Computed values

Pd5AuTe (P4/mmm) | DFT-r2SCAN | energy of formation -0.20 eV per atom
SrCu2OSe (Cmcm) | DFT-r2SCAN | energy of formation -1.24 eV per atom
Co2FeNi5 (No. 55) | DFT-r2SCAN | energy of formation -0.03 eV per atom
Ni2CoAl (F-43m) | DFT-r2SCAN | energy of formation -0.28 eV per atom
Ni14PdPt (No. 38) | DFT-r2SCAN | energy of formation 0.02 eV per atom
KPdPaS3 (Cmcm) | DFT-r2SCAN | energy of formation -1.58 eV per atom
Br6CdMg2 (No. 162) | r²SCAN+rVV10 | energy of formation -1.49 eV per atom
As2CeO8Rb3 (No. 164) | r²SCAN+U | energy of formation -2.27 eV per atom
IrPd5Ti6 (No. 71) | DFT-r2SCAN | energy of formation -0.61 eV per atom
AgKO4S (No. 173) | DFT-r2SCAN | energy of formation -1.49 eV per atom
Cu4Nb4Si4Ta (No. 87) | DFT-r2SCAN | energy of formation -0.55 eV per atom
IrBr3Cl (Cc) | r²SCAN+rVV10 | energy of formation -0.36 eV per atom
AsCuO2 (No. 5) | DFT-r2SCAN | energy of formation -0.92 eV per atom
C2H3CuO2 (No. 11) | r²SCAN+rVV10 | energy of formation -0.58 eV per atom
Mn3NiSc2 (No. 12) | DFT-r2SCAN | energy of formation -0.23 eV per atom
Br6Hg2NaRb (No. 148) | r²SCAN+rVV10 | energy of formation -1.05 eV per atom
Hf2Pd3Rh3 (No. 47) | DFT-r2SCAN | energy of formation -0.79 eV per atom
CrNaP2S7 (No. 5) | DFT-r2SCAN | energy of formation -0.65 eV per atom
BaSrSn (F-43m) | DFT-r2SCAN | energy of formation -0.72 eV per atom
YMnCoSi2 (I-4m2) | DFT-r2SCAN | energy of formation -0.67 eV per atom
Cs3PrS6Tb2 (No. 12) | r²SCAN+rVV10 | energy of formation -2.15 eV per atom
CrCu3Se4 (No. 121) | DFT-r2SCAN | energy of formation -0.32 eV per atom
Pd8As (I4/mmm) | DFT-r2SCAN | energy of formation -0.11 eV per atom
Rh5Ta4Zn (No. 123) | DFT-r2SCAN | energy of formation -0.51 eV per atom